Computed values

Calculations on the (10-14) face of scandium magnesium nitride (Sc₂MgN) [R-3m, rhombohedral] with r²SCAN yield a work function of 3.21 eV.
Calculations on a half-Heusler ZrRuSb(110) slab with r²SCAN yield a work function of 3.91 eV.
With r²SCAN, we obtain for the (101) face of yttrium silicide (Y₅Si₄) [P4₁2₁2, tetragonal] a work function of 3.93 eV.
Calculations on the (112) face of tantalum silicide (TaSi) [Cmcm, orthorhombic] with r²SCAN yield a work function of 4.58 eV.
Calculations on the (11-20) face of tantalum vanadium silicide (Ta₂V₃Si) [P6₃/mmc, hexagonal] with r²SCAN yield a work function of 3.72 eV.
Calculations on the (10-11) face of Ca-Ni-Al compound CaNiAl₉ [P6₃/mmc, hexagonal] (non-spin-polarized) with r²SCAN yield a work function of 4.17 eV.
With DFT-LDA, we obtain for the (10-10) face of titanium aluminum carbide (Ti₄AlC₃) [P6₃/mmc, hexagonal] a work function of 4.22 eV.
With GGA-PBEsol, we obtain for the (101) surface of Nd3B2N4 [Immm] a work function of 2.51 eV.
Calculations on the (310) face of nickel zinc carbide (Ni₃ZnC) [Pm-3m, cubic] (non-spin-polarized) with r²SCAN yield a work function of 4.89 eV.
Calculations on a Mg₂ReIr₄B₂As(110) slab [P4/mbm, tetragonal] with r²SCAN yield a work function of 4.62 eV.
Calculations on the (100) surface of NbWS4 [Pmmn] with r2SCAN+D4 yield a work function of 6.09 eV.
With r²SCAN, we obtain for the (210) surface of Nb5Si4 [P41212] a work function of 4.24 eV.
With r²SCAN, we obtain for the (131) face of tungsten rhenium boride (WReB) [Fmmm, orthorhombic] a work function of 4.88 eV.
With r²SCAN, we obtain for the (100) face of Mg-Zr-Ga compound MgZr₂Ga₂ [P4/mbm, tetragonal] a work function of 4.03 eV.
With r²SCAN, we obtain for the (0001) face of Sr-Al compound Sr₃Al₅ [P6₃/mmc, hexagonal] a work function of 2.81 eV.
Calculations on the (100) face of calcium platinum germanide (CaPtGe₂) [Immm, orthorhombic] with r²SCAN yield a work function of 4.04 eV.
With r²SCAN, we obtain for a CrB-type tungsten monoboride(111) slab a work function of 4.78 eV.
Calculations on the (100) face of Sc-Tc-Pd compound Sc₆TcPd₅ [Cmmm, orthorhombic] with r²SCAN yield a work function of 3.83 eV.
Calculations on the (010) face of Sc-Zr-Co compound Sc₂ZrCo [Cmcm, orthorhombic] (non-spin-polarized) with r²SCAN yield a work function of 3.60 eV.
With r²SCAN, we obtain for the (131) face of hafnium gallium germanide (HfGaGe) [Cmcm, orthorhombic] a work function of 4.04 eV.
With r²SCAN, we obtain for the (103) face of Ba-Ni-Al compound BaNi₂Al₅ [Immm, orthorhombic] (non-spin-polarized) a work function of 3.45 eV.
Calculations on the (211) face of Hf-Zr-Os compound HfZrOs₂ [Fm-3m, cubic] with r2SCAN+rVV10 yield a work function of 3.64 eV.
With r2SCAN+rVV10, we obtain for the (130) face of scandium bismuth sulfide (Sc₄BiS₂) [Cmcm, orthorhombic] a work function of 3.40 eV.
Calculations on the (101) face of palladium gallium telluride (Pd₈Ga₂Te) [P4/mmm, tetragonal] with r²SCAN yield a work function of 4.52 eV.
With r²SCAN, we obtain for the (010) face of titanium indium carbide (Ti₃InC) [Cmcm, orthorhombic] a work function of 4.20 eV.
With r²SCAN, we obtain for the (13-41) surface of TcFe12 [R-3] a work function of 4.84 eV.
Calculations on the (001) face of yttrium lead oxide (Y₂PbO) [P4/nmm, tetragonal] with r²SCAN yield a work function of 3.69 eV.
Calculations on the (11-20) face of rhodium zinc antimonide (Rh₃Zn₂Sb) [P-3m1, trigonal] with r²SCAN yield a work function of 4.82 eV.
Calculations on a L10 TiGa(101) slab with DFT-LDA yield a work function of 4.56 eV.
With r²SCAN, we obtain for the (311) face of W-Mo compound WMo₃ [Fm-3m, cubic] a work function of 3.91 eV.
With r²SCAN, we obtain for a tetragonal TaRu(101) slab a work function of 4.49 eV.
Calculations on the (112) surface of MnCuAl2 [I4/mmm] with r²SCAN yield a work function of 4.41 eV.